Computed values

Q: What does vdW-DF-cx give for W3Mn intermetallic (Cmmm, no. 65)?
A: The net magnetic moment μ is 0.4 μ_B/atom.

Q: What does r²SCAN give for Ta2W3Nb2 (R-3m)?
A: The formation enthalpy is 0.0 eV atom⁻¹.